{"formula": "BaPtTe", "sg": "I41md", "xc": "HSE06", "shear modulus (Hill average) [GPa]": 27.00, "Young's modulus (Hill average) [GPa]": 71.12, "elastic constant C11 [GPa]": 104.6, "elastic constant C12 [GPa]": 31.02, "elastic constant C13 [GPa]": 46.81, "elastic constant C33 [GPa]": 133.3}
{"formula": "MgAuCu2", "sg": "I-4m2", "xc": "PET-OMAD-S (machine-learned potential)", "shear modulus (Hill average) [GPa]": 37.50, "Young's modulus (Hill average) [GPa]": 101.6, "elastic constant C11 [GPa]": 135.1, "elastic constant C12 [GPa]": 112.4, "elastic constant C13 [GPa]": 99.18, "elastic constant C33 [GPa]": 159.6}
{"formula": "Bi-Pd-Rh compound Bi8PdRh3", "sg": "C2/m", "xc": "PBEsol", "shear modulus (Hill average) [GPa]": 25.79, "Young's modulus (Hill average) [GPa]": 67.81, "highest zone-centre vibration of the computed cell [cm⁻¹]": 127.2, "Poisson's ratio (Hill average)": 0.315, "longitudinal speed of sound in a polycrystal [km/s]": 2.794, "transverse speed of sound in a polycrystal [km/s]": 1.453}
{"formula": "TaWNb8", "sg": "P-1", "xc": "MACE-MPA-0 (machine-learned potential)", "shear modulus (Hill average) [GPa]": 20.55, "Young's modulus (Hill average) [GPa]": 59.47, "highest zone-centre vibration of the computed cell [cm⁻¹]": 214.9, "energy of mixing from WNb4 and TaNb4 in the C2/m structure [meV/atom]": -5.777, "Poisson's ratio (Hill average)": 0.447, "longitudinal speed of sound in a polycrystal [km/s]": 4.592}
{"formula": "Li4BaAs2 (lithium barium arsenide)", "sg": "R-3m", "xc": "PET-OMAD-S (machine-learned potential)", "shear modulus (Hill average) [GPa]": 28.46, "Young's modulus (Hill average) [GPa]": 67.28, "elastic constant C11 [GPa]": 80.03, "elastic constant C12 [GPa]": 15.80, "elastic constant C13 [GPa]": 11.09, "elastic constant C33 [GPa]": 81.39}
{"formula": "CuHg2GaSe4 (copper mercury gallium selenide)", "sg": "I-4", "xc": "SevenNet-l3i5 (machine-learned potential)", "shear modulus (Hill average) [GPa]": 16.63, "Young's modulus (Hill average) [GPa]": 44.92, "elastic constant C11 [GPa]": 65.43, "elastic constant C12 [GPa]": 43.90, "elastic constant C13 [GPa]": 43.02, "elastic constant C33 [GPa]": 60.50}
{"formula": "Ag2 Ge1 Hg1 S2 Se1 Te1", "sg": "P1", "xc": "MACE-MPA-0 (machine-learned potential)", "shear modulus (Hill average) [GPa]": 10.93, "Young's modulus (Hill average) [GPa]": 29.93, "Poisson's ratio (Hill average)": 0.370, "longitudinal speed of sound in a polycrystal [km/s]": 3.002, "transverse speed of sound in a polycrystal [km/s]": 1.366, "elastic Debye temperature [K]": 152.9}
{"formula": "Al2 O5 S1 Si2", "sg": "Cm", "xc": "SevenNet-0 (machine-learned potential)", "shear modulus (Hill average) [GPa]": 47.43, "Young's modulus (Hill average) [GPa]": 122.6, "highest zone-centre vibration of the computed cell [cm⁻¹]": 774.3, "energy of mixing from AlSiO3 and AlSiS3 in the P-31m structure [meV/atom]": 77.26, "Poisson's ratio (Hill average)": 0.292, "longitudinal speed of sound in a polycrystal [km/s]": 7.312}
{"formula": "Nb-Co compound Nb4Co", "sg": "Fmmm", "xc": "PET-OMat-S (machine-learned potential)", "shear modulus (Hill average) [GPa]": 41.38, "Young's modulus (Hill average) [GPa]": 115.2, "Poisson's ratio (Hill average)": 0.393, "longitudinal speed of sound in a polycrystal [km/s]": 5.232, "transverse speed of sound in a polycrystal [km/s]": 2.201, "elastic Debye temperature [K]": 289.7}
{"formula": "As3 Ge2 P1 Zn2", "sg": "C2", "xc": "MACE-MPA-0 (machine-learned potential)", "shear modulus (Hill average) [GPa]": 29.51, "Young's modulus (Hill average) [GPa]": 77.21, "Poisson's ratio (Hill average)": 0.308, "longitudinal speed of sound in a polycrystal [km/s]": 4.674, "transverse speed of sound in a polycrystal [km/s]": 2.460, "elastic Debye temperature [K]": 289.5}
{"formula": "Y2SbAs", "sg": "P4/mmm", "xc": "PET-OMAD-S (machine-learned potential)", "shear modulus (Hill average) [GPa]": 40.89, "Young's modulus (Hill average) [GPa]": 104.1, "highest zone-centre vibration of the computed cell [cm⁻¹]": 202.7, "energy of mixing from YSb and YAs in the Fm-3m structure [meV/atom]": 53.95, "Poisson's ratio (Hill average)": 0.273, "longitudinal speed of sound in a polycrystal [km/s]": 4.701}
{"formula": "Y2InCu3", "sg": "P4mm", "xc": "PET-OMat-S (machine-learned potential)", "shear modulus (Hill average) [GPa]": 30.66, "Young's modulus (Hill average) [GPa]": 80.21, "elastic constant C11 [GPa]": 96.20, "elastic constant C12 [GPa]": 48.98, "elastic constant C13 [GPa]": 57.78, "elastic constant C33 [GPa]": 108.5}
{"formula": "RbCl3", "sg": "R-3m", "xc": "MACE-MPA-0+D3(BJ) (machine-learned potential)", "shear modulus (Hill average) [GPa]": 2.69, "Young's modulus (Hill average) [GPa]": 7.51, "elastic constant C11 [GPa]": 16.84, "elastic constant C12 [GPa]": 11.62, "elastic constant C13 [GPa]": 8.65, "elastic constant C33 [GPa]": 16.61}
{"formula": "Ti4RuAlC2 (titanium ruthenium aluminum carbide)", "sg": "P-6m2", "xc": "PET-OMat-S (machine-learned potential)", "shear modulus (Hill average) [GPa]": 68.32, "Young's modulus (Hill average) [GPa]": 179.5, "elastic constant C11 [GPa]": 286.7, "elastic constant C12 [GPa]": 101.0, "elastic constant C13 [GPa]": 88.12, "elastic constant C33 [GPa]": 320.1}
{"formula": "Cu-Au-Zn compound Cu3AuZn4", "sg": "P4/mmm", "xc": "PET-MAD-S 1.6 (machine-learned potential)", "shear modulus (Hill average) [GPa]": 30.37, "Young's modulus (Hill average) [GPa]": 83.80, "elastic constant C11 [GPa]": 120.1, "elastic constant C12 [GPa]": 114.6, "elastic constant C13 [GPa]": 110.1, "elastic constant C33 [GPa]": 133.6}
{"formula": "Hg1 Se2 Te1 Zn2", "sg": "Cm", "xc": "Stillinger-Weber (force field)", "shear modulus (Hill average) [GPa]": 23.02, "Young's modulus (Hill average) [GPa]": 61.70, "Poisson's ratio (Hill average)": 0.340, "longitudinal speed of sound in a polycrystal [km/s]": 3.801, "transverse speed of sound in a polycrystal [km/s]": 1.870, "elastic Debye temperature [K]": 211.2}
{"formula": "Ag1 In2 Li1 Se3 Te1", "sg": "P1", "xc": "PET-MAD-S 1.6 (machine-learned potential)", "shear modulus (Hill average) [GPa]": 13.85, "Young's modulus (Hill average) [GPa]": 36.95, "Poisson's ratio (Hill average)": 0.334, "longitudinal speed of sound in a polycrystal [km/s]": 3.284, "transverse speed of sound in a polycrystal [km/s]": 1.640, "elastic Debye temperature [K]": 179.2}
{"formula": "Ag4Si (silver silicide)", "sg": "Cmmm", "xc": "PET-MAD-S 1.6 (machine-learned potential)", "shear modulus (Hill average) [GPa]": 27.06, "Young's modulus (Hill average) [GPa]": 73.40, "Poisson's ratio (Hill average)": 0.356, "longitudinal speed of sound in a polycrystal [km/s]": 3.771, "transverse speed of sound in a polycrystal [km/s]": 1.782, "elastic Debye temperature [K]": 228.2}
{"formula": "Al3 Ga1 O8 Si1", "sg": "Cm", "xc": "MACE-MPA-0 (machine-learned potential)", "shear modulus (Hill average) [GPa]": 97.05, "Young's modulus (Hill average) [GPa]": 247.1, "highest zone-centre vibration of the computed cell [cm⁻¹]": 889.7, "energy of mixing from Al4SiO8 and Ga4SiO8 in the C2/m structure [meV/atom]": 10.54, "Poisson's ratio (Hill average)": 0.273, "longitudinal speed of sound in a polycrystal [km/s]": 8.962}
{"formula": "TaNiAs", "sg": "P63/mmc", "xc": "PET-OMat-S (machine-learned potential)", "shear modulus (Hill average) [GPa]": 51.80, "Young's modulus (Hill average) [GPa]": 142.2, "elastic constant C11 [GPa]": 282.3, "elastic constant C12 [GPa]": 179.2, "elastic constant C13 [GPa]": 159.7, "elastic constant C33 [GPa]": 181.8}
{"formula": "Ga1 In1 Mg1 Se2 Te2", "sg": "C2", "xc": "PET-MAD-S 1.6 (machine-learned potential)", "shear modulus (Hill average) [GPa]": 16.97, "Young's modulus (Hill average) [GPa]": 42.99, "Poisson's ratio (Hill average)": 0.267, "longitudinal speed of sound in a polycrystal [km/s]": 3.322, "transverse speed of sound in a polycrystal [km/s]": 1.873, "elastic Debye temperature [K]": 198.5}
{"formula": "W-Mo-Ru-Ir compound WMoRu3Ir3", "sg": "Amm2", "xc": "PET-OMAD-S (machine-learned potential)", "shear modulus (Hill average) [GPa]": 173.3, "Young's modulus (Hill average) [GPa]": 441.8, "Poisson's ratio (Hill average)": 0.274, "longitudinal speed of sound in a polycrystal [km/s]": 5.699, "transverse speed of sound in a polycrystal [km/s]": 3.178, "elastic Debye temperature [K]": 436.8}
{"formula": "Cd1 Se1 Te3 Zn3", "sg": "Amm2", "xc": "Stillinger-Weber (force field)", "shear modulus (Hill average) [GPa]": 23.90, "Young's modulus (Hill average) [GPa]": 62.62, "Poisson's ratio (Hill average)": 0.310, "longitudinal speed of sound in a polycrystal [km/s]": 3.915, "transverse speed of sound in a polycrystal [km/s]": 2.054, "elastic Debye temperature [K]": 224.6}
{"formula": "ZnTlAlS4 (zinc thallium aluminum sulfide)", "sg": "I-4", "xc": "PET-OMAD-S (machine-learned potential)", "shear modulus (Hill average) [GPa]": 21.87, "Young's modulus (Hill average) [GPa]": 55.27, "elastic constant C11 [GPa]": 57.60, "elastic constant C12 [GPa]": 37.45, "elastic constant C13 [GPa]": 26.01, "elastic constant C33 [GPa]": 57.44}
{"formula": "TaV2C3 (tantalum vanadium carbide)", "sg": "P-6m2", "xc": "SevenNet-l3i5 (machine-learned potential)", "shear modulus (Hill average) [GPa]": 149.3, "Young's modulus (Hill average) [GPa]": 383.4, "elastic constant C11 [GPa]": 492.4, "elastic constant C12 [GPa]": 238.1, "elastic constant C13 [GPa]": 118.0, "elastic constant C33 [GPa]": 740.6}
{"formula": "Cd1 In1 P1 Te1", "sg": "R3m", "xc": "r2SCAN", "shear modulus (Hill average) [GPa]": 22.02, "Young's modulus (Hill average) [GPa]": 57.82, "elastic constant C11 [GPa]": 84.77, "elastic constant C12 [GPa]": 33.98, "elastic constant C13 [GPa]": 31.92}
{"formula": "K2 Li2 S1 Se1", "sg": "P4mm", "xc": "PBEsol", "shear modulus (Hill average) [GPa]": 17.71, "Young's modulus (Hill average) [GPa]": 43.94, "elastic constant C11 [GPa]": 57.20, "elastic constant C12 [GPa]": 10.96, "elastic constant C13 [GPa]": 18.77}
{"formula": "C1 N2 Nb4", "sg": "I-4m2", "xc": "PET-MAD-S 1.6 (machine-learned potential)", "shear modulus (Hill average) [GPa]": 99.38, "Young's modulus (Hill average) [GPa]": 261.7, "elastic constant C11 [GPa]": 480.7, "elastic constant C12 [GPa]": 118.5, "elastic constant C13 [GPa]": 135.9, "elastic constant C33 [GPa]": 403.5}
{"formula": "Fr2Ag2TiTe4 (francium silver titanium telluride)", "sg": "C222", "xc": "PET-MAD-S 1.6+D3(BJ) (machine-learned potential)", "shear modulus (Hill average) [GPa]": 12.10, "Young's modulus (Hill average) [GPa]": 30.74, "highest zone-centre vibration of the computed cell [cm⁻¹]": 265.3, "Poisson's ratio (Hill average)": 0.270, "longitudinal speed of sound in a polycrystal [km/s]": 2.486, "transverse speed of sound in a polycrystal [km/s]": 1.395}
{"formula": "W-Ir-Rh compound W2IrRh5", "sg": "Amm2", "xc": "PET-OMat-S (machine-learned potential)", "shear modulus (Hill average) [GPa]": 151.9, "Young's modulus (Hill average) [GPa]": 390.4, "highest zone-centre vibration of the computed cell [cm⁻¹]": 254.6, "energy of mixing from WIr3 and WRh3 in the P63/mmc structure [meV/atom]": -7.533, "Poisson's ratio (Hill average)": 0.285, "longitudinal speed of sound in a polycrystal [km/s]": 5.710}
{"formula": "C3 Ge2 Pb5", "sg": "I-4m2", "xc": "PET-OMat-S (machine-learned potential)", "shear modulus (Hill average) [GPa]": 16.36, "Young's modulus (Hill average) [GPa]": 44.69, "elastic constant C11 [GPa]": 80.50, "elastic constant C12 [GPa]": 34.94, "elastic constant C13 [GPa]": 52.75, "elastic constant C33 [GPa]": 58.45}
{"formula": "BaCu2InS4", "sg": "I-42m", "xc": "PET-OMAD-S (machine-learned potential)", "shear modulus (Hill average) [GPa]": 21.91, "Young's modulus (Hill average) [GPa]": 58.62, "elastic constant C11 [GPa]": 114.2, "elastic constant C12 [GPa]": 64.94, "elastic constant C13 [GPa]": 41.77, "elastic constant C33 [GPa]": 60.91}